Computed values

With BLYP, we obtain for CaPbHf2O6 (Pmm2) a theoretical E<sub>g</sub>^dir of 3.398 eV.

Calculations on BaCaH<sub>4</sub> (Pmn2<sub>1</sub>) with r2SCAN yield a theoretical E<sub>g</sub>^dir of 3.575 eV.

With HSE06@PBE, we obtain for BaSrF<sub>2</sub>Cl<sub>2</sub> (Imma) (+1% uniaxial strain along [010]) a theoretical E<sub>g</sub>^dir of 7.095 eV.

Calculations on Bi2Te3 (R-3m) (+2% biaxial strain in the (0001) plane, other dimensions held) with HSE03 yield a theoretical E<sub>g</sub>^dir of 0.424 eV. In experiments on unstrained Bi2Te3 (R-3m), the smallest direct gap is 0.18 eV.